First-principles data

a single Mo adatom on Cu(111) with 0.25 ML Bi substituted into the top layer was studied in r2SCAN+rVV10 (remark: not checked against measurements; the adatom is metastable, as it's lower once it enters or rearranges the surface; functionals disagree on its spin; the added element's arrangement is assumed), where its minimum activation energy for surface diffusion by hopping equals 0.438 eV and its exchange-mechanism migration barrier of the adatom at the surface equals 0.839 eV.